Task: estimate the r2SCAN result for a (1 0 -1) slab of monoclinic Mn₉Co₄Ga₁₁ [No. 12] (remark: perhaps lowered by a distortion).
Answer: surface energy σ 1.54 J m⁻²

Q: What does HSE06 give for orthorhombic NaInCl₄ (sodium tetrachloroindate) [No. 60]?
A: The theoretical Eg is 4.76 eV.

Q: What does r2SCAN+rVV10 give for tetragonal ordered Ag₂Te₀.₅Se₂.₅ [No. 87]?
A: The shear modulus of elasticity is 24 GPa and the modulus of elasticity is 65 GPa.

Task: estimate the r2SCAN+rVV10 result for a (1 1 1) slab of cubic ScRu₂Sb [No. 225].
Answer: surface energy σ 2.61 J m⁻²